We ran PW6B95-D3(BJ)//ωB97X-D3(BJ) on an intermediate of the proton-transfer (protolysis) reaction PtF₆ + CH₃SH → Pt(CH₃S)F₅ + HF in the gas phase (triplet, whose only reacting bonds are the old Pt-F and the new H-F) (remark: not checked against measurements; strong spin-orbit coupling is left out) and found that its relative enthalpy at 298 K (vs. separated reactants) is -261.4 kJ mol⁻¹.
When the reactant complex of the gas-phase insertion Ni(tmeda)Cl2 + SiCl2 → Ni(SiCl3)(tmeda)Cl (triplet; tmeda: tetramethylethylenediamine) is calculated with PBE0-D3(BJ)//ωB97X-D3(BJ) (remark: not checked against measurements), the relative enthalpy at 298 K (vs. separated reactants) is -107.1 kJ mol⁻¹.
We ran PBE0-D3(BJ)//ωB97X-D3(BJ) on the reactant complex of the gas-phase protolysis TaF5 + PH3 → Ta(PH2)F4 + HF (singlet) (remark: not checked against measurements) and found that its relative enthalpy at 298 K (vs. separated reactants) is -58.5 kJ mol⁻¹.
When the gas-phase adduct of Co(CO)₃ with HBr preceding oxidative addition to form CoHBr(CO)₃ (doublet state) is calculated with ωB97M-V//ωB97X-D3(BJ) (remark: not checked against measurements), the relative enthalpy at 298 K (vs. separated reactants) is -18.1 kJ mol⁻¹.
We ran r2SCAN-D4//ωB97X-D3(BJ) on an intermediate species in the vapor-phase ligand exchange of WOCl₄ with In(CH₃)₃ producing WO(CH₃)Cl₃ and In(CH₃)₂Cl (spin multiplicity 1, containing both the breaking and the forming bonds) (remark: not checked against measurements) and found that its relative enthalpy at 298 K (vs. separated reactants) is -17.1 kJ mol⁻¹.
When the reactant complex of the gas-phase insertion Ta(CH3)3Cl2 + GeH2 → Ta(GeH2Cl)(CH3)3Cl (singlet) is calculated with PBE0-D3(BJ)//ωB97X-D3(BJ) (remark: not checked against measurements), the relative enthalpy at 298 K (vs. separated reactants) is -119.0 kJ mol⁻¹.
We ran r2SCAN-D4//ωB97X-D3(BJ) on the reactant complex of the gas-phase ligand exchange WH2Br3 + SiH4 → WH3Br2 + SiH3Br (doublet) (remark: not checked against measurements; strong spin-orbit coupling is left out) and found that its relative enthalpy at 298 K (vs. separated reactants) is -13.4 kJ mol⁻¹.
We ran r2SCAN-D4//ωB97X-D3(BJ) on the reactant complex of the gas-phase protolysis SiCl2(OH)2 + H2O → SiCl(OH)3 + HCl (singlet) (remark: not checked against measurements) and found that its relative enthalpy at 298 K (vs. separated reactants) is -31.5 kJ mol⁻¹.